Formula & System & Method & Remark & Thermodynamic threshold (T = 0 K) [eV] \\
\hline
gas-phase dissociative ionization e⁻ + EtOH → C2H5 + OH⁺ + 2 e⁻ & parent molecule: ethanol & B2GP-PLYP-D3(BJ)//ωB97X-D3(BJ) & this method's mean absolute error is over its lab check's limit & 16.80 \\